amorphous InGaZnO_x (In/Ga/Zn molar ratio 4/2/3), O atom (bonded to 2 In, 1 Ga and 1 Zn; 3.61 Å from the defect) at interstitial H (charge +1; as a hydroxyl; nearest metals Zn at 2.4 Å, In at 2.4 Å, In at 2.7 Å, In at 2.8 Å and In at 3.0 Å) by r2SCAN meta-GGA (remark: not checked against measurements; a learned potential made the glass; without the cell's charged background, about 0.2 eV higher per unit of positive charge; with the core hole its sign may differ) -> O 1s BE shift (initial state only) vs. mean O BE of the defect-free film 0.51 eV, initial-state contribution to the O 1s binding energy shift, referenced to the same atom with no defect present 0.23 eV
glassy InGaZnO4, O atom (bonded to 2 In and 1 Ga; 3.54 Å from the defect) at an O vacancy (charge 0; the missing O was bonded to 3 In and 1 Zn; nearest metals In at 1.7 Å, Zn at 1.7 Å, In at 2.3 Å, In at 2.6 Å and Ga at 3.6 Å) by r2SCAN meta-GGA (remark: not checked against measurements; a learned potential made the glass; with the core hole its sign may differ) -> O 1s BE shift (initial state only) vs. mean O BE of the defect-free film -0.15 eV, initial-state contribution to the O 1s binding energy shift, referenced to the same atom with no defect present -0.05 eV